Ni3PtSi4 (P21/m), at 600 K; r²SCAN; frequency below which phonons contribute 50% of κL 56 cm⁻¹; frequency below which phonons contribute 90% of κL 135 cm⁻¹
monoclinic Fe2V(PO4)3 (C2/c), T = 300 K; r2SCAN+U; frequency below which phonons contribute 50% of κL 91 cm⁻¹; frequency below which phonons contribute 90% of κL 301 cm⁻¹
tetragonal Ba2HBr2F (P-4m2), T = 300 K; r2SCAN+rVV10; frequency below which phonons contribute 50% of κL 57 cm⁻¹; frequency below which phonons contribute 90% of κL 98 cm⁻¹
orthorhombic Ti2Ge3Si (C222_1), T = 600 K; r²SCAN; frequency below which phonons contribute 50% of κL 62 cm⁻¹; frequency below which phonons contribute 90% of κL 154 cm⁻¹
double perovskite Ca2MgTeO6, T = 600 K; r²SCAN; frequency below which phonons contribute 50% of κL 81 cm⁻¹; frequency below which phonons contribute 90% of κL 206 cm⁻¹
orthorhombic CsPSeS2 (Immm), T = 300 K; r2SCAN+rVV10; frequency below which phonons contribute 50% of κL 28 cm⁻¹; frequency below which phonons contribute 90% of κL 93 cm⁻¹
monoclinic Mg2MnIn3S8 (C2/m), T = 300 K; r²SCAN; frequency below which phonons contribute 50% of κL 38 cm⁻¹; frequency below which phonons contribute 90% of κL 106 cm⁻¹
Ca3SbN (Pm-3m), at 600 K; r²SCAN; frequency below which phonons contribute 50% of κL 81 cm⁻¹; frequency below which phonons contribute 90% of κL 278 cm⁻¹
tetragonal In2GeTe (I-42d), T = 300 K; r2SCAN+rVV10; frequency below which phonons contribute 50% of κL 31 cm⁻¹; frequency below which phonons contribute 90% of κL 73 cm⁻¹
Ba2ScAlTe5 (Cmc21), at 300 K; r2SCAN+rVV10; frequency below which phonons contribute 50% of κL 33 cm⁻¹; frequency below which phonons contribute 90% of κL 93 cm⁻¹
Ca2Pb (Pnma), at 300 K; r²SCAN; frequency below which phonons contribute 50% of κL 28 cm⁻¹; frequency below which phonons contribute 90% of κL 99 cm⁻¹
tetragonal BaAl4Sb2O12 (I4/m), T = 600 K; r²SCAN; frequency below which phonons contribute 50% of κL 71 cm⁻¹; frequency below which phonons contribute 90% of κL 297 cm⁻¹